Simulation summary

Within HSE, O vacancy in amorphous In–Ga–Zn–O with a cation ratio In:Ga:Zn of 2:1:3 (independent structural model 4 with 162 atoms) (remark: a learned potential made the glass; not checked against measurements; corrected for the glass's own relaxation) is found to have a minimax barrier for long-range diffusion starting at the lowest-energy site, charge state +2 of 1.69 eV. an O vacancy in amorphous In-Ga-Zn oxide (In:Ga:Zn = 3:2:1) (174-atom sample no. 4) was studied in r²SCAN (remark: a learned potential made the glass; not checked against measurements; corrected for the glass's own relaxation; a lower path may be missing), where its minimax barrier for long-range diffusion starting at the lowest-energy site, charge state +2 equals 1.50 eV. Within HSE06 (relaxed in HSE06), O vacancy in amorphous In–Ga–Zn–O with a cation ratio In:Ga:Zn of 1:2:1 (independent structural model 6 with 171 atoms) (remark: a learned potential made the glass; not checked against measurements) is found to have a minimax barrier for long-range diffusion starting at the lowest-energy site, charge state +2 of 1.44 eV. H_i in a-InGaZnO$_4$ (quench rate 3 K/ps) (independent structural model 2 with 168 atoms) was studied in DD-PBE0 (remark: a learned potential made the glass; the activation energy is too high, to judge by measurements), where its minimax barrier for long-range diffusion starting at the lowest-energy site, charge state +1 equals 1.46 eV. Within HISS, a-In$_2$O$_3$:H_i (independent structural model 7 with 180 atoms) (remark: a learned potential made the glass; the activation energy is too high, to judge by measurements) is found to have a minimax barrier for long-range diffusion starting at the lowest-energy site, charge state +1 of 1.25 eV. O vacancy in amorphous In–Ga–Zn–O with a cation ratio In:Ga:Zn of 3:1:1 (independent structural model 2 with 168 atoms) was studied in HSE (remark: a learned potential made the glass; not checked against measurements), where its minimax barrier for long-range diffusion starting at the lowest-energy site, charge state +2 equals 1.73 eV. interstitial H in amorphous In-Zn oxide (In:Zn = 2:1) (168-atom sample no. 2) was studied in HSE (remark: a learned potential made the glass; the activation energy is too high, to judge by measurements), where its minimax barrier for long-range diffusion starting at the lowest-energy site, charge state +1 equals 1.36 eV. interstitial H in amorphous In-Ga-Zn oxide (In:Ga:Zn = 10:1:1) (177-atom sample no. 4) was studied in r²SCAN (remark: a learned potential made the glass; the activation energy is too high, to judge by measurements), where its minimax barrier for long-range diffusion starting at the lowest-energy site, charge state +1 equals 1.44 eV. Within HSE06 (relaxed in HSE06), H interstitial in an amorphous In-Ga mixed oxide (In:Ga = 2:1 by moles of metal) (independent structural model 4 with 180 atoms) (remark: a learned potential made the glass; the activation energy is too high, to judge by measurements) is found to have a minimax barrier for long-range diffusion starting at the lowest-energy site, charge state +1 of 1.22 eV. O-vacancy defect in an a-In-Ga-O film composition of In:Ga = 1:2 (atomic) (independent structural model 1 with 180 atoms) was studied in r²SCAN (remark: a learned potential made the glass; not checked against measurements; a lower path may be missing), where its minimax barrier for long-range diffusion starting at the lowest-energy site, charge state +2 equals 1.25 eV. O-vacancy defect in an a-Ga-Zn-O film composition of Ga:Zn = 1:1 (atomic) (independent structural model 7 with 162 atoms) was studied in DD-PBE0 (remark: a learned potential made the glass; not checked against measurements), where its minimax barrier for long-range diffusion starting at the lowest-energy site, charge state +2 equals 1.89 eV. hydrogen interstitial (H_i) in a-In-Ga-Zn-O with In:Ga:Zn = 1:1:2 (independent structural model 8 with 162 atoms) was studied in r²SCAN (remark: a learned potential made the glass; the activation energy is too high, to judge by measurements), where its minimax barrier for long-range diffusion starting at the lowest-energy site, charge state +1 equals 1.07 eV. Within r²SCAN, O vacancy in amorphous In–Ga–Zn–O with a cation ratio In:Ga:Zn of 1:4:1 (independent structural model 4 with 174 atoms) (remark: a learned potential made the glass; not checked against measurements) is found to have a minimax barrier for long-range diffusion starting at the lowest-energy site, charge state +2 of 0.99 eV. O-vacancy defect in an a-In-Ga-O film composition of In:Ga = 3:1 (atomic) (independent structural model 2 with 180 atoms) was studied in HISS (remark: a learned potential made the glass; not checked against measurements; the highest saddle's energy is only estimated), where its minimax barrier for long-range diffusion starting at the lowest-energy site, charge state +2 equals 2.08 eV. Within r²SCAN, an O vacancy in amorphous In-Ga-Zn oxide (In:Ga:Zn = 4:1:1) (174-atom sample no. 2) (remark: a learned potential made the glass; not checked against measurements; the highest saddle's energy is only estimated; corrected for the glass's own relaxation) is found to have a minimax barrier for long-range diffusion starting at the lowest-energy site, charge state +2 of 1.50 eV. an O vacancy in amorphous In-Ga-Zn oxide (In:Ga:Zn = 1:3:2) (168-atom sample no. 5) was studied in r²SCAN (remark: a learned potential made the glass; not checked against measurements), where its minimax barrier for long-range diffusion starting at the lowest-energy site, charge state +2 equals 1.59 eV. Within r²SCAN, H interstitial in an amorphous In-Zn mixed oxide (In:Zn = 1:3 by moles of metal) (independent structural model 3 with 153 atoms) (remark: a learned potential made the glass; the activation energy is too high, to judge by measurements) is found to have a minimax barrier for long-range diffusion starting at the lowest-energy site, charge state +1 of 1.45 eV. Within HSE06 (relaxed in HSE06), O-vacancy defect in an a-Ga-Zn-O film composition of Ga:Zn = 1:5 (atomic) (independent structural model 4 with 150 atoms) (remark: a learned potential made the glass; not checked against measurements) is found to have a minimax barrier for long-range diffusion starting at the lowest-energy site, charge state +2 of 1.49 eV. interstitial H in amorphous In-Ga-Zn oxide (In:Ga:Zn = 2:1:2) (161-atom sample no. 7) was studied in r²SCAN (remark: a learned potential made the glass; the activation energy is too high, to judge by measurements), where its minimax barrier for long-range diffusion starting at the lowest-energy site, charge state +1 equals 1.30 eV. O vacancy in amorphous In–Ga–Zn–O with a cation ratio In:Ga:Zn of 2:1:1 (independent structural model 1 with 171 atoms) was studied in r²SCAN (remark: a learned potential made the glass; not checked against measurements; corrected for the glass's own relaxation), where its minimax barrier for long-range diffusion starting at the lowest-energy site, charge state +2 equals 1.48 eV. H interstitial in an amorphous In-Ga mixed oxide (In:Ga = 1:5 by moles of metal) (independent structural model 6 with 180 atoms) was studied in HSE06 (relaxed in HSE06) (remark: a learned potential made the glass; the activation energy is too high, to judge by measurements), where its minimax barrier for long-range diffusion starting at the lowest-energy site, charge state +1 equals 1.63 eV. Within r²SCAN, hydrogen interstitial (H_i) in a-In-Ga-Zn-O with In:Ga:Zn = 2:3:1 (independent structural model 2 with 174 atoms) (remark: a learned potential made the glass; the activation energy is too high, to judge by measurements) is found to have a minimax barrier for long-range diffusion starting at the lowest-energy site, charge state +1 of 1.65 eV. O-vacancy defect in an a-In-Zn-O film composition of In:Zn = 1:2 (atomic) (independent structural model 3 with 156 atoms) was studied in DD-PBE0 (remark: a learned potential made the glass; not checked against measurements), where its minimax barrier for long-range diffusion starting at the lowest-energy site, charge state +2 equals 1.37 eV. Within HSE06 (relaxed in HSE06), O-vacancy defect in an a-Ga-Zn-O film composition of Ga:Zn = 5:1 (atomic) (independent structural model 3 with 174 atoms) (remark: a learned potential made the glass; not checked against measurements; corrected for the glass's own relaxation) is found to have a minimax barrier for long-range diffusion starting at the lowest-energy site, charge state +2 of 1.57 eV. Within HSE06 (relaxed in HSE06), hydrogen interstitial (H_i) in a-In-Ga-Zn-O with In:Ga:Zn = 1:3:6 (independent structural model 8 with 154 atoms) (remark: a learned potential made the glass; the activation energy is too high, to judge by measurements) is found to have a minimax barrier for long-range diffusion starting at the lowest-energy site, charge state +1 of 1.27 eV. hydrogen interstitial (H_i) in a-In-Ga-Zn-O with In:Ga:Zn = 4:2:3 (independent structural model 1 with 168 atoms) was studied in HSE (remark: a learned potential made the glass; the activation energy is too high, to judge by measurements; the highest saddle's energy is only estimated), where its minimax barrier for long-range diffusion starting at the lowest-energy site, charge state +1 equals 1.62 eV.